DFT results

compound  system  functional  remark  result
Si0.5Ge0.5 biaxially strained to match the underlying Si(001) substrate  Si vacancy (charge 0; 3.5 Å into the Si0.5Ge0.5 from the interface; nearest its centre are Ge at 2.0 Å, Si at 2.0 Å and Si at 2.0 Å) in a stack  PBEsol on HSE06 geometries  atoms' shifts narrowly missed their lab check; one small model of the interface  defect-induced Ge 2p BE shift in the initial-state approximation (one atom, 2.0 Å from the defect center) 0.06 eV; average initial-state Si 2p BE shift due to the defect for 2 atoms 2.0 Å from its center 0.42 eV; defect-induced Ge 2p BE shift in the initial-state approximation (one atom, 2.1 Å from the defect center) 0.04 eV; defect-induced Si 2p BE shift in the initial-state approximation (one atom, 3.5 Å from the defect center) 0.33 eV; defect-induced Ge 2p BE shift in the initial-state approximation (one atom, 3.5 Å from the defect center) 0.12 eV; defect-induced Ge 2p BE shift in the initial-state approximation (one atom, 3.6 Å from the defect center) 0.10 eV
P42/nmc-phase Hf0.5Zr0.5O2 whose cation sites are 6.25% Al and whose anion sites are 3.12% H  σ = 0, single SQS configuration, Hf15Zr15Al2O62H2  DFT (LDA)  the same calculation in r2SCAN+rVV10 missed its lab check; the tetragonal cell is distorted, and is tetragonal only on average; the cell is held, and may deform if free; linear only in small fields; functionals disagree widely  mean static dielectric constant at fixed strain 39.7; smallest principal component of the clamped static dielectric tensor 18.9; intermediate principal value of the clamped static dielectric tensor 39.7; highest principal component of the static clamped-strain permittivity 60.6